Crystal & System & Method & Remark & Result \\
\hline
O$_{3}$ adsorbed on the clean In$_{0.5}$Ga$_{0.5}$As(110) surface & coverage 0.69 per nm², intact & rev-vdW-DF2//r2SCAN+rVV10 & the same calculation in r2SCAN+rVV10 missed its lab check; the alloy is an ordered stand-in; at best metastable, as a reacted form is lower in r2SCAN+rVV10 & adsorption energy (negative if bound) -2.15 eV \\
CH$_{3}$ adlayer on the Mo/Si-terminated (110) surface of tetragonal MoSi$_{2}$ & 1.25 nm² cell & optB88-vdW//rev-vdW-DF2 & not checked against measurements & mean adsorption energy per adsorbate (negative if bound) (0.8 per nm²) -2.00 eV; mean adsorption energy per adsorbate (negative if bound) (5.6 per nm²) -2.02 eV; mean adsorption energy per adsorbate (negative if bound) (7.2 per nm²) -1.99 eV \\
HF adsorbed on chlorinated α-Al2O3(0001), with 5.1 terminal Cl and 5.1 bridging OH per nm² & coverage 0.73 per nm², intact & r2SCAN+rVV10 & not checked against measurements & adsorption energy (negative if bound) -0.52 eV \\
an O vacancy with added F near the interface of amorphous HfO2 on monolayer MoS2 & 1.1 Å into the amorphous HfO2 from interface 1 & HISS & one site in one model; shallow levels aren't counted & stable charge across the gap of monolayer MoS2 1 e \\